Calculated properties

Compound  Space group  System  Functional  Remark  Result  experimental value
AgSrBaSb  F4̄3m  neutral antisite strontium on the antimony sublattice, 32-atom supercell, referenced to the pure elements  SevenNet-0 (machine-learned potential)  -  E_form 2.1 eV  -
HgCu₂GeS₂Te₂ (110) surface  Fmm2  thickness t = 8.7 Å  HSE06  doubtful: the cells may differ in a second way, such as a distortion that only some of them made, so their differences needn't come from the stated change  computed minimum vertical band gap 0.478 eV  -
Ni₂Pt₆Nb (100) surface  C2/m  thickness t = 11.0 Å  HSE06  doubtful: it includes the strain energy of another functional's geometry  surface formation energy 1.9 J/m2  -
ScSCl  Pmmn  tin at the scandium position, 1 in every 8 substituted  MS-B86bl  -  net spin magnetisation per cell 0.999 Bohr magnetons; highest spin moment of any atom 0.291 Bohr magnetons  -
Nb5Mo4Al  P4/mmm  (110) surface, 4.6 Å film  r2SCAN+SOC  -  computed energy band gap 0.0 eV  -
Ti₆O  C2/m  -  HISS  -  average DOS within approximately ±0.4 eV of the Fermi level 0.492 states/eV per atom  -
K2IrO4  C2/m  neutral O vacancy (next to 1 Ir), 28-atom cell, from the pure elements  r2SCAN  doubtful  E_form 1.7 eV  -
Co₃Ru₃Ta₂  P4̄m2  zirconium at the tantalum position (next to 8 Co and 4 Ru), 1 in every 8 substituted  LDA  -  average DOS within approximately ±0.4 eV of the Fermi level 1.168 states/eV per atom  -
InCaSr₂N  P4/mmm  hafnium at the strontium position, 1 in every 12 substituted  optB88-vdW  doubtful: it includes the strain energy of another functional's geometry  substitutional energy -1.1 eV  -
BiLi₂CsBr₆  R3̄  titanium at the bismuth position, 1 in every 4 substituted  HSE06  -  substitutional energy -2.7 eV  -
CuRu₆Ta₅  Immm  neutral interstitial hydrogen atom, cell size N_atoms = 24  HSE06  -  average DOS within approximately ±0.4 eV of the Fermi level 0.297 states/eV per atom  -
Ca₂LiNSe  P4/mmm  oxygen at the nitrogen position, 1 in every 8 substituted  MACE-MPA-0+D3(BJ) (machine-learned potential)  -  substitutional energy -3.3 eV  -
Ca₂SiTe₄  Cmmm  -  PBEsol  -  Debye temperature (elastic) 199.8 K  -
Ni₂Nb (001) surface  Cmcm  thickness t = 11.0 Å  MACE-MPA-0 (machine-learned potential)  -  surface formation energy 2.0 J/m2  -
tetragonal NbYO₄  -  -  r2SCAN  -  a-axis lattice constant 5.198 Å; lattice parameter c 10.98 Å  a = 5.16, c = 10.89 Å (fergusonite-(Y), scheelite type)
Ga₃AlIn₆P₂As₈  C2  -  MACE-MPA-0 (machine-learned potential)  -  volume per atom 27 A^3/atom  -